First-principles data

Li3AgH8N4 (space group I-4, No. 82), (001)-plane biaxial strain: +3%, cell clamped out of plane; HSE06@PBE; calculated band gap 3.2 eV
Ti2Nb2CoRu3 (space group Fmmm), -0.75% biaxial strain in the (100) plane; GGA-PBEsol (remark: doubtful); longest distance from Nb to its first shell of neighbours 2.664 Å; strain normal to the (100) plane 1.047 %
ordered Si2.5Ge0.5C2 (space group Cm, No. 8), strained +4.5% in shear between [100] and [010]; GGA-PBE; density of states within about 0.2 eV of the Fermi level 0.112 states/eV per atom; energy relative to the unstrained cell 6.349 meV/atom; shear stress 3.735 GPa
EuCo4C4 (space group P42/nmc); PBE+U; magnetic moment 0.0 μB per atom
Ba2HfZrO6 (barium hafnium zirconium oxide) (space group P4/mmm, No. 123); SCAN; calculated smallest direct gap 4.044 eV
2H-GaCuO2 (space group P63/mmc, No. 194); LDA (remark: doubtful); hole mass (harmonic mean over directions) 3.390 m_e
SnCd4SiO8 (space group F-43m, No. 216); GGA-PBE; electron effective mass 0.18 electron masses
Al4GaAs4Sb (space group R3m, No. 160), (0001)-plane biaxial strain: -0.8%; GFN1-xTB (tight binding); energy relative to the unstrained cell 1.104 meV/atom; mean in-plane stress, positive in tension -0.991 GPa
Hf2CN (space group C2/m, No. 12), R-3m configuration; PW91; calculated band gap 0.0 eV
FeCo2NiB4 (space group Pm); GGA-PBE (remark: doubtful: it includes the strain energy of another functional's geometry); formation energy -0.4 eV per atom
Ge3Si3C (space group Cm, No. 8), uniaxial strain ε = +1% along [001]; LDA; density of states within about 0.4 eV of the Fermi level 0.072 states/eV per atom
Mn3Fe3Sn2N2 (space group P-4m2); GGA-PBE (remark: doubtful); formation energy -0.1 eV per atom
Cd3SSe2 (space group P-3m1, No. 164); MACE-MPA-0 (machine-learned potential); bulk modulus 61 GPa
TaVO5 (space group Pmm2), on the lattice of TaNbO5; HSE06; calculated smallest direct gap 2.205 eV
Sr3Nb2O8 (strontium niobium oxide) (space group R-3m, No. 166); GGA-PBEsol (remark: without LO-TO splitting); highest zone-center phonon 871 cm⁻¹
Ta3Al3C5 (space group P63/mmc); MACE-MPA-0 (machine-learned potential); volume 11 Å³ per atom